{"compound": "monoclinic Cd₂Zn₄SOTe₄", "space_group": "C2", "method": "SevenNet-l3i5 (machine-learned potential)", "B_0 [GPa]": 49}
{"compound": "BaPt2Al2", "space_group": "I4/mmm", "method": "AM05", "calculated band gap E_g [eV]": 0.0}
{"compound": "TiRuRhSn", "space_group": "F-43m", "method": "PBEsol", "remark": "without LO-TO splitting", "top zone-centre optical mode [cm⁻¹]": 206}
{"compound": "monoclinic AsSb₃Se₄Te₂", "space_group": "Pm", "method": "PET-OMat-S+D3(BJ) (machine-learned potential)", "minimum optical phonon frequency ω_min at the Γ point (imaginary modes negative) [cm⁻¹]": 34.66}
{"compound": "monoclinic AgIn₂Ga₃S₄Se₄", "space_group": "P2", "method": "PBEsol", "ΔE_f [eV atom⁻¹]": -0.5}
{"compound": "rhombohedral Cd₅SSe₃Te", "space_group": "R3m", "method": "PBEsol", "ΔE_f [eV atom⁻¹]": -0.5}
{"compound": "RbNaMgCl4", "space_group": "I4mm", "method": "PET-OMat-S (machine-learned potential)", "ΔE_f [eV atom⁻¹]": -2.0}
{"compound": "Sr2Ni2Si5Ge", "space_group": "Amm2", "system": "at 2 GPa", "method": "r²SCAN", "remark": "without LO-TO splitting", "top zone-centre optical mode [cm⁻¹]": 358}